Simulation summary

## Sc2PbSnO6 (#146), +1% (0001) biaxial strain
r2SCAN results
calculated energy gap: 2.73 eV

## CdZn5S4Se2 (#156), shear strain of +2.25% between the [0001] and [11-20] directions
DD-PBE0 results
calculated energy gap: 2.63 eV

## TiTa2Cr (#123)
HSE06 results
calculated energy gap: 0.00 eV

## Ba2AuInO4 (P4/mmm)
r2SCAN results
calculated energy gap: 2.03 eV

## Gd3TiO (#115)
r2SCAN results
calculated energy gap: 0.00 eV

## Si5C2Ge2Sn (#160)
optB88-vdW results
calculated energy gap: 0.00 eV

## Cs2TeO4 (I4/mmm)
RS-DDH results
calculated energy gap: 3.58 eV

## Ta2W2Ag (#139), in the unit cell of Ta2W2Ru
r2SCAN results
calculated energy gap: 0.00 eV

## CdIn2GeN4 (#121)
HSEsol results
calculated energy gap: 1.27 eV

## Mn2B2Si (#65), -2.4% (001) biaxial strain
HSE06 results
calculated energy gap: 0.00 eV

## KRbLaYTe4 (#10), -0.8% (001) biaxial strain
DD-RSH-CAM results
calculated energy gap: 2.44 eV

## Zr2VFe3 (#166), under 12 GPa pressure
PBEsol+DMFT results
calculated energy gap: 0.00 eV